Calculated properties

rev-vdW-DF2 predicts that BaTiS2O in P4/mmm (remark: doubtful: it includes the strain energy of another functional's geometry) has a mixing energy relative to BaTiO3 and BaTiS3 in the Pm-3m structure of 48.33 meV atom⁻¹.

MACE-MPA-0 (machine-learned potential) predicts that BaTiSO2 in P4/mmm (remark: doubtful: the cell and its end members may not have kept one structure) has a mixing energy relative to BaTiO3 and BaTiS3 in the Pm-3m structure of 196.4 meV atom⁻¹.